compound & space group & method & result \\
\hline
WV$_6$Se$_{11}$S$_3$ & R3, #146 & r2SCAN+D4 & density 5.71 g cm⁻³ \\
RbSbO$_2$ & P3$_1$21, #152 & r2SCAN & formation energy -1.59 eV per atom \\
Cs3Mg2ZnAs3 & C2/m & r2SCAN+rVV10 & formation energy -0.75 eV per atom \\
GaMgBr$_3$ & Pnma, #62 & r2SCAN & bulk modulus 13 GPa \\